We ran the Boltzmann equation for a metal (r²SCAN, scaled by Ziman's formula, with PBEsol's spin-orbit correction) on LuB2C2 (space group P4/mbm, no. 127) and found that its phonon-limited resistivity at 77 K by Ziman's formula in r2SCAN, with any correction for spin-orbit coupling is 1.67 μΩ cm. When Ir5Pt (space group P4/mmm, no. 123) is calculated with the Boltzmann equation for a metal (r²SCAN, scaled by Ziman's formula, with PBEsol's spin-orbit correction), the phonon-limited resistivity at 77 K by Ziman's formula in r2SCAN, with any correction for spin-orbit coupling is 1.59 μΩ cm. When YPd2Au4 (space group I4/mmm, no. 139) is calculated with the Boltzmann equation for a metal (r²SCAN, scaled by Ziman's formula, with PBEsol's spin-orbit correction), the phonon-limited resistivity at 77 K by Ziman's formula in r2SCAN, with any correction for spin-orbit coupling is 4.98 μΩ cm. When Y2ZnTe (space group Cmcm) is calculated with the Boltzmann equation for a metal (r²SCAN, scaled by Ziman's formula, with PBEsol's spin-orbit correction), the phonon-limited resistivity at 77 K by Ziman's formula in r2SCAN, with any correction for spin-orbit coupling is 15.49 μΩ cm. We ran the Boltzmann equation for a metal (r²SCAN, scaled by Ziman's formula, with PBEsol's spin-orbit correction) on C15 HfW2 (space group Fd-3m, no. 227) and found that its phonon-limited resistivity at 77 K by Ziman's formula in r2SCAN, with any correction for spin-orbit coupling is 1.53 μΩ cm. When Hf2Si (space group I4/mcm) is calculated with the Boltzmann equation for a metal (r²SCAN, scaled by Ziman's formula, with PBEsol's spin-orbit correction), the phonon-limited resistivity at 77 K by Ziman's formula in r2SCAN, with any correction for spin-orbit coupling is 3.81 μΩ cm. When Sc5Sb4Te (space group C2/m, no. 12) (spin-orbit: if heavy) is calculated with the Boltzmann equation for a metal (r²SCAN, scaled by Ziman's formula, with PBEsol's spin-orbit correction), the phonon-limited resistivity at 77 K by Ziman's formula in r2SCAN, with any correction for spin-orbit coupling is 2.73 μΩ cm. We ran the Boltzmann equation for a metal (r²SCAN, scaled by Ziman's formula, with PBEsol's spin-orbit correction) on BiIn4Te3 (space group I4/mmm, no. 139) and found that its phonon-limited resistivity at 77 K by Ziman's formula in r2SCAN, with any correction for spin-orbit coupling is 5.45 μΩ cm. When PbY3N2 (space group P6_3/mmc, no. 194) is calculated with the Boltzmann equation for a metal (r²SCAN, scaled by Ziman's formula, with PBEsol's spin-orbit correction), the phonon-limited resistivity at 77 K by Ziman's formula in r2SCAN, with any correction for spin-orbit coupling is 3.78 μΩ cm. When Hf4ZnC2N (space group R-3m, no. 166) is calculated with the Boltzmann equation for a metal (r²SCAN, scaled by Ziman's formula, with PBEsol's spin-orbit correction), the phonon-limited resistivity at 77 K by Ziman's formula in r2SCAN, with any correction for spin-orbit coupling is 4.00 μΩ cm. When HfZrCN (space group R3m, no. 160) is calculated with the Boltzmann equation for a metal (r²SCAN, scaled by Ziman's formula, with PBEsol's spin-orbit correction), the phonon-limited resistivity at 77 K by Ziman's formula in r2SCAN, with any correction for spin-orbit coupling is 0.94 μΩ cm. We ran the Boltzmann equation for a metal (r²SCAN, scaled by Ziman's formula, with PBEsol's spin-orbit correction) on LiPt3Be2 (space group P4/mmm, no. 123) (spin-orbit: if heavy) and found that its phonon-limited resistivity at 77 K by Ziman's formula in r2SCAN, with any correction for spin-orbit coupling is 0.45 μΩ cm. We ran the Boltzmann equation for a metal (r²SCAN, scaled by Ziman's formula, with PBEsol's spin-orbit correction) on AuSb (space group P6_3/mmc, no. 194) (spin-orbit: if heavy) and found that its phonon-limited resistivity at 77 K by Ziman's formula in r2SCAN, with any correction for spin-orbit coupling is 4.56 μΩ cm. When Ta6W5Ru (space group Immm, no. 71) is calculated with the Boltzmann equation for a metal (r²SCAN, scaled by Ziman's formula, with PBEsol's spin-orbit correction), the phonon-limited resistivity at 77 K by Ziman's formula in r2SCAN, with any correction for spin-orbit coupling is 1.01 μΩ cm. We ran the Boltzmann equation for a metal (r²SCAN, scaled by Ziman's formula, with PBEsol's spin-orbit correction) on Hf3ZnO (space group Cmcm, no. 63) and found that its phonon-limited resistivity at 77 K by Ziman's formula in r2SCAN, with any correction for spin-orbit coupling is 8.52 μΩ cm. We ran the Boltzmann equation for a metal (r²SCAN, scaled by Ziman's formula, with PBEsol's spin-orbit correction) on HfZr2C3 (space group P-3m1) and found that its phonon-limited resistivity at 77 K by Ziman's formula in r2SCAN, with any correction for spin-orbit coupling is 0.93 μΩ cm. When MnP-type ZrTe is calculated with the Boltzmann equation for a metal (r²SCAN, scaled by Ziman's formula, with PBEsol's spin-orbit correction), the phonon-limited resistivity at 77 K by Ziman's formula in r2SCAN, with any correction for spin-orbit coupling is 14.55 μΩ cm. When W2NiB2 (space group Immm) is calculated with the Boltzmann equation for a metal (r²SCAN, scaled by Ziman's formula, with PBEsol's spin-orbit correction), the phonon-limited resistivity at 77 K by Ziman's formula in r2SCAN, with any correction for spin-orbit coupling is 4.42 μΩ cm. When Lu2C (space group R-3m, no. 166) is calculated with the Boltzmann equation for a metal (r²SCAN, scaled by Ziman's formula, with PBEsol's spin-orbit correction), the phonon-limited resistivity at 77 K by Ziman's formula in r2SCAN, with any correction for spin-orbit coupling is 8.82 μΩ cm. When La2SbO (space group P4/nmm, no. 129) is calculated with the Boltzmann equation for a metal (r²SCAN, scaled by Ziman's formula, with PBEsol's spin-orbit correction), the phonon-limited resistivity at 77 K by Ziman's formula in r2SCAN, with any correction for spin-orbit coupling is 8.29 μΩ cm. We ran the Boltzmann equation for a metal (r²SCAN, scaled by Ziman's formula, with PBEsol's spin-orbit correction) on HfTaAlC (space group P6_3mc, no. 186) (spin-orbit: if heavy) and found that its phonon-limited resistivity at 77 K by Ziman's formula in r2SCAN, with any correction for spin-orbit coupling is 2.27 μΩ cm. We ran the Boltzmann equation for a metal (r²SCAN, scaled by Ziman's formula, with PBEsol's spin-orbit correction) on SrAu3Ga4 (space group P4/mmm, no. 123) and found that its phonon-limited resistivity at 77 K by Ziman's formula in r2SCAN, with any correction for spin-orbit coupling is 4.47 μΩ cm. When Y3Zr2Sb3 (space group P4/mmm) (spin-orbit: if heavy) is calculated with the Boltzmann equation for a metal (r²SCAN, scaled by Ziman's formula, with PBEsol's spin-orbit correction), the phonon-limited resistivity at 77 K by Ziman's formula in r2SCAN, with any correction for spin-orbit coupling is 7.86 μΩ cm. We ran the Boltzmann equation for a metal (r²SCAN, scaled by Ziman's formula, with PBEsol's spin-orbit correction) on Hf4N5 (space group I4/m, no. 87) and found that its phonon-limited resistivity at 77 K by Ziman's formula in r2SCAN, with any correction for spin-orbit coupling is 8.94 μΩ cm. When Sc4SnN3 (space group P6_3/mmc, no. 194) is calculated with the Boltzmann equation for a metal (r²SCAN, scaled by Ziman's formula, with PBEsol's spin-orbit correction), the phonon-limited resistivity at 77 K by Ziman's formula in r2SCAN, with any correction for spin-orbit coupling is 1.56 μΩ cm. When Sn4As3 (space group R-3m, no. 166) is calculated with the Boltzmann equation for a metal (r²SCAN, scaled by Ziman's formula, with PBEsol's spin-orbit correction), the phonon-limited resistivity at 77 K by Ziman's formula in r2SCAN, with any correction for spin-orbit coupling is 4.76 μΩ cm. We ran the Boltzmann equation for a metal (r²SCAN, scaled by Ziman's formula, with PBEsol's spin-orbit correction) on Cu3SI2 (space group Imm2, no. 44) and found that its phonon-limited resistivity at 77 K by Ziman's formula in r2SCAN, with any correction for spin-orbit coupling is 13.83 μΩ cm. When BaAuSn (space group Imm2, no. 44) is calculated with the Boltzmann equation for a metal (r²SCAN, scaled by Ziman's formula, with PBEsol's spin-orbit correction), the phonon-limited resistivity at 77 K by Ziman's formula in r2SCAN, with any correction for spin-orbit coupling is 13.08 μΩ cm. When Zr2Ta2C3 (space group C2/m, no. 12) is calculated with the Boltzmann equation for a metal (r²SCAN, scaled by Ziman's formula, with PBEsol's spin-orbit correction), the phonon-limited resistivity at 77 K by Ziman's formula in r2SCAN, with any correction for spin-orbit coupling is 2.22 μΩ cm. We ran the Boltzmann equation for a metal (r²SCAN, scaled by Ziman's formula, with PBEsol's spin-orbit correction) on TiTaN (space group P4/nmm, no. 129) (spin-orbit: if heavy) and found that its phonon-limited resistivity at 77 K by Ziman's formula in r2SCAN, with any correction for spin-orbit coupling is 4.72 μΩ cm. We ran the Boltzmann equation for a metal (r²SCAN, scaled by Ziman's formula, with PBEsol's spin-orbit correction) on TaAl2 (space group I4_1/amd, no. 141) (spin-orbit: if heavy) and found that its phonon-limited resistivity at 77 K by Ziman's formula in r2SCAN, with any correction for spin-orbit coupling is 7.00 μΩ cm. When La2Th3 (space group R-3m, no. 166) is calculated with the Boltzmann equation for a metal (r²SCAN, scaled by Ziman's formula, with PBEsol's spin-orbit correction), the phonon-limited resistivity at 77 K by Ziman's formula in r2SCAN, with any correction for spin-orbit coupling is 20.43 μΩ cm.